Computed values

Compound; Space group; Functional; RPA stabilisation of the most favourable antiparallel state with respect to the ferromagnet [meV per magnetic atom]
YMnFeO5; Pbam; derived from the RPA on the spins' coupling (on r²SCAN+U's orbitals); 61